DFT results

compound & system & functional & minimum Si–Ir separation [Å] & net atomic charge of the Si solute from Bader analysis [e] & segregation-induced normal expansion of the grain boundary, relative to the undecorated boundary [Å] \\
\hline
Si at the Σ3 (111)[1-10] symmetric tilt grain boundary (coherent twin) in fcc Ir & substituting for Ir, 1.3 solute atoms per nm² & r²SCAN & 2.68 & 1.03 & -0.01 \\